First-principles data

[PBEsol] NbIr (P4/mmm), Ca substituting for Nb, 1 in 16: density of states within about 0.4 eV of the Fermi level = 0.836 states/eV per atom
[r²SCAN] Ba3In2Sn3 (Cmcm), cadmium dopant on a tin site (9-fold site), doped with 16.7% cadmium: density of states within about 0.4 eV of the Fermi level = 0.390 states/eV per atom
[HSE06] CuHg2BS4 (I-4), Ag substituting for Hg (site 1 of 2), 1 in 8: computed gap between filled and empty levels = 0.000 eV
[SevenNet-l3i5+D3(BJ) (machine-learned potential)] TiS3 (P21/m), Y substituting for Ti, 1 in 8: substitution energy = -0.70 eV
[AM05] In7AlP8 (Fmm2), neutral P interstitial, 32-atom cell: computed widest gap near the Fermi level = 0.706 eV, computed gap between filled and empty levels = 0.000 eV
[r²SCAN] Fe8Zn (I4/mmm): lattice constant a = 8.520 Å, lattice constant c = 2.955 Å, density = 7.928 g/cm³, mean distance to the nearest neighbour = 2.476 Å, shortest distance between two atoms = 2.454 Å
[PBEsol] CoPdAu2Ni3 (Imm2): mean distance from Au to its 12 nearest neighbours = 2.692 Å
[r²SCAN] La2IrPd (Amm2): formation energy = -0.86 eV per atom
[PET-OMAD-S+D3(BJ) (machine-learned potential)] kesterite Cu2ZnSnSe4 (I-4), sodium dopant on a copper site (site 2 of 2), sublattice concentration 1/10: substitution energy = -1.06 eV
[r2SCAN+rVV10] TiS (P63/mmc), iron dopant on a titanium site, sublattice concentration 1/18 (remark: doubtful: the cells may be in different spin or electronic states, so their differences needn't come from the stated change): substitution energy = 2.31 eV
[HSE06] Zr2NbAg (P4/mmm), (110)-oriented surface, t_film = 4.8 Å: work function = 3.88 eV
[HSE06] Sc4PdNi2Ag (R-3m), neutral scandium on the palladium site, 32 atoms per supercell, pure elements as reference (remark: doubtful: it includes the strain energy of another functional's geometry): formation energy = 3.34 eV
[MACE-MPA-0 (machine-learned potential)] Ta2AgCuAl2 (Pm), niobium dopant on a tantalum site (next to 2 Ag, 7 Al, 3 Cu and 4 Ta), sublattice concentration 1/12: substitution energy = -0.22 eV
[MACE-MPA-0 (machine-learned potential)] CaRuGa2 (Pnma) (remark: without LO-TO splitting): highest zone-center phonon = 230 cm⁻¹
[LAK] MgYPd5P2 (P4/mmm): density of states within about 0.4 eV of the Fermi level = 0.252 states/eV per atom
[rev-vdW-DF2] A15 Cr3Pt (Pm-3n), tin dopant on a platinum site, sublattice concentration 1/8: density of states within about 0.4 eV of the Fermi level = 1.271 states/eV per atom
[HSE06] Y3PtAl3Si2 (P-62m), neutral yttrium on the aluminum site, supercell of 27 atoms: density of states within about 0.4 eV of the Fermi level = 0.318 states/eV per atom
[HSE06] TiVO4 (P21/m), (010)-oriented surface, t_film = 5.5 Å: computed band gap = 2.07 eV
[r2SCAN+rVV10] Mg2IrCuO6 (R3), Cd substituting for Cu, 1 in 4: density of states within about 0.4 eV of the Fermi level = 0.566 states/eV per atom
[optPBE-vdW] MgCdHg3O5 (Cm) (remark: doubtful: the cell and its end members may not have kept one structure): energy of mixing from MgCd4O5 and MgHg4O5 in the I4/m structure = 7.210 meV/atom
[HSE06] LiMnSb (P4/nmm), neutral Sb interstitial, 24-atom cell (remark: doubtful): net spin moment of the cell = 1 μB
[AM05] Sr2CaAg6 (P6/mmm), (10-10)-oriented surface, t_film = 7.1 Å: density of states within about 0.2 eV of the Fermi level = 0.318 states/eV per atom
[r2SCAN+D3(BJ)] Hf3S5Te (P31m), sheet, 1 layer: electron affinity = 4.91 eV
[rVV10] CuInCrS4 (Imma), neutral native chromium interstitial, 28 atoms per supercell, pure elements as reference (remark: doubtful: it includes the strain energy of another functional's geometry): formation energy = -0.76 eV